Computed values

Ba5Nb4O15 (P-3m1)
functional: r2SCAN
negative of the energy of reaction with solid silicon: 1.42 eV per Si atom
first-step mass gain due to Si uptake: 2.6 %

Sr2AlNbO6 (Fm-3m)
functional: r2SCAN
negative of the energy of reaction with solid silicon: 1.16 eV per Si atom
first-step mass gain due to Si uptake: 13.3 %